| formula | system | functional | remark | adsorption energy, defined as E(adsorbate/surface) − E(surface) − E(free adsorbate) [eV] |
|---|---|---|---|---|
| ethylene glycol adsorbed on α-cristobalite SiO2(101) with 4.9 single silanols per nm² | 0.61 intact molecules per nm² | ωB97M-V//r2SCAN+rVV10 | the same calculation in r2SCAN+rVV10 missed its lab check | -0.97 |